Computed values

- Hf₂VTiO₈ (space group P4̄m2): DFT-PBEsol net spin moment 0.1 Bohr magnetons per atom
- W₂Mo₂SeTe₇ (space group Pm), +1% biaxial strain in the (001) plane: PBE+D3(BJ) D(E) averaged from about 0.4 eV below to about 0.4 eV above EF 0.333 states/eV per atom, strain-induced change in total energy 2.270 meV per atom, mean in-plane stress σ∥ (positive = tensile) 1.480 GPa
- CuI₂ (space group P4/mmm): PBE+D3(BJ) Fermi velocity averaged over the Fermi surface 5.803 10⁵ m/s, elastic stiffness coefficient c11 89.35 GPa, elastic stiffness coefficient c12 37.03 GPa, elastic stiffness coefficient c13 -0.94 GPa, elastic stiffness coefficient c33 16.38 GPa, elastic stiffness coefficient c44 -2.26 GPa
- MgS (space group P6₃mc): DFT (LDA) theoretical energy band gap 3.3 eV
- CsSrI3 (space group Pm-3m): PET-OMat-S (machine-learned potential) GH 5.20 GPa, VRH Young's modulus 13.73 GPa, elastic stiffness coefficient c11 29.55 GPa, elastic stiffness coefficient c12 4.44 GPa, elastic stiffness coefficient c44 2.60 GPa, VRH Poisson's ratio 0.321
- TiVSi₄ (space group Amm2), +1.2% biaxial strain in the (010) plane: DFT-PBE D(E) averaged from about 0.2 eV below to about 0.2 eV above EF 0.502 states/eV per atom
- LuPtNiSi2 (space group I4mm): DFT-PBEsol density 10.40 g cm⁻³, average nearest-neighbor distance 2.445 Å, a-axis length 3.904 Å, lattice constant c 10.17 Å, mean distance between the lutetium site and the 18 closest atoms 3.198 Å
- Al₂ScN₃ (space group P3m1), +4.5% uniaxial strain along [1-100]: PET-MAD-S 1.6 (machine-learned potential) strain-induced change in total energy 16.29 meV per atom, uniaxial stress (tension positive) 9.901 GPa